DFT results

isolated Co adatom on Ta(100) by r2SCAN+rVV10 -> adatom–Ta bond length (shortest) at the most stable site 2.53 Å, had at the global-minimum site (zero at the clean surface's outermost atom) 1.38 Å, Bader partial charge at the energetically preferred site -0.87 e, adatom local spin magnetic moment, magnitude, by Hirshfeld analysis at the energetically most favourable site 1.38 Bohr magnetons